formula	case	functional	remark	result
Co diffusion along the Σ5 (310)[001] symmetric tilt grain boundary in bcc Nb	-	DFT-r2SCAN	this method missed its lab check; metastable, as the host can rebuild around the defect	energy of the substitutional Co above the most stable state of Co there 0.19 eV; energy of the Co interstitial or interstitialcy above the most stable state of Co there 0.00 eV
O monovacancy near the interface of Al2O3-capped, As-terminated GaAs(001)	1.8 Å into amorphous Al2O3 from interface 1, the upper As-terminated GaAs(001) face against Al2O3, site bonded to 3 Al	DFT-HSE06	one site in one model; shallow levels aren't counted	stable charge across the gap of GaAs 0.00 e